| Formula | Space group | Case | Functional | Remark | Isotropic part of the ¹¹⁵In hyperfine interaction [MHz] | Axial hyperfine parameter b for indium-115 (with A∥ = a + 2b) [MHz] |
|---|---|---|---|---|---|---|
| InGaZnO4 (IGZO) | P2/m, no. 10 | Hg_Ga, Ga and Zn ordered in rows, charge 0, spin 1/2, about Cs symmetry, nucleus: In with 6 O at 2.15 to 2.22 Å, 5.67 Å from the atom with the most spin, mean of 2 alike | HSE | the isotropic part lacks core polarization | -27.6 | 0.54 |
| bixbyite indium(III) oxide | Ia-3, no. 206 | Ge_In–N_O center, charge +3, spin 1/2, on the In site with 6 O at a mean 2.19 Å, about C1 symmetry, nucleus: In with 5 O at 2.09 to 2.17 Å, 3.03 Å from the atom with the most spin | r2SCAN on HSE06 geometries | the isotropic part lacks core polarization | -20.7 | 1.70 |